Computed values

crystal & case & functional & remark & result \\
\hline
polar orthorhombic (Pca21) Hf0.5Zr0.5O2 with La on 3.12% of the cation sites and Ta on 3.12% of the cation sites & stress-free, one quasi-random Hf15Zr15LaTaO64 cell, single domain, axis 1 the long one and 3 along the polarization as counted from fluorite & LDA & not checked against measurements & piezoelectric charge coefficient (d33) -3.4 pm/V; piezoelectric charge coefficient (d31) -1.6 pm/V; piezoelectric charge coefficient (d32) -2.0 pm/V; piezoelectric charge coefficient (d15) -1.9 pm/V; piezoelectric charge coefficient (d24) 8.7 pm/V; clamped-film piezoelectric coefficient d33,f along c -4.71 pm/V \\
H$_2$O uptake by the [MoO(OH)$_4$]⁻ anion in aqueous solution yielding the [MoO(OH)$_5$]²⁻ dianion and H⁺ & - & PBE0-D3(BJ)/SMD//B3LYP-D4 with 12 explicit outer waters & the same calculation in ωB97M-V/SMD missed its lab check; the method's mean absolute error on like measurements is 2.2 log units & acidity constant pK_a at 25 °C 14.8 \\